First-principles data

r2SCAN gives Ti₃Ir₃Al₂ (P4/mmm) a computed band gap of 0.00 eV. GW (G₀W₀@r2SCAN) gives Sc2Se2S (C2/m) (start: r²SCAN) a computed band gap of 1.97 eV. HSE06 with spin-orbit coupling gives CaHgZn₂Te₄ (I4̄2m) a computed band gap of 1.57 eV. DD-RSH-CAM predicts that KPrSiS₄ (P2₁) (remark: 4f levels left out) has a computed band gap of 4.52 eV.